Task: estimate the r2SCAN + one-dimensional multiphonon theory with HSE06 coupling result for In on Hf's site next to Nb on Hf's site in monoclinic HfO2 in P21/c (net spin 1 μB at charge -1 and 2 μB at charge -2, in a metastable form at charge -1) (remark: the pair isn't bound at some charges; such values missed their lab check badly, and real capture can be far faster).
Answer: electron-capture cross section of the -1 charge state at 300 K, direct multiphonon process 1.8e-17 cm²

Q: What does HISS + one-dimensional multiphonon theory with HSE06 coupling give for an interstitial hydrogen atom complexed with a silicon-on-nitrogen antisite in beta-Si3N4 (N site with 3 Si ligands, mean bond length 1.74 Å, net spin moment 1 μB when the charge is -1 and 0 μB when it is -2, metastable geometry at charge -1) (remark: one charge is never the lowest (negative U); the pair isn't bound at some charges; depends on where the coupling is taken; such values missed their lab check badly, and real capture can be far faster)?
A: The electron-capture cross section of the -1 charge state at 300 K, direct multiphonon process is 1.6e-19 cm².